compound, case, method, remark, initial-state chemical shift of the Zn 1s binding energy from its mean in the defect-free film [eV], "Zn 1s binding energy shift in the initial-state approximation, relative to the same atom without the defect [eV]"
amorphous InGaZnO4 of low density (5.24 g/cm³), "Zn atom (neighbours O at 1.99, 2.00 and 2.03 Å; H at 1.73 Å; nearest metal Zn at 2.73 Å; 1.73 Å from the defect) at an O vacancy holding one H (charge +1; as H on metal; the missing O was bonded to 1 In, 1 Ga and 1 Zn; nearest metals In at 2.1 Å, Zn at 2.4 Å, Ga at 3.3 Å, In at 3.5 Å and Zn at 3.7 Å)", DFT (r2SCAN), "not checked against measurements; a learned potential made the glass; includes a lasting rearrangement of the glass; without the cell's charged background, about 0.2 eV higher per unit of positive charge; with the core hole its sign may differ", 0.56, 0.30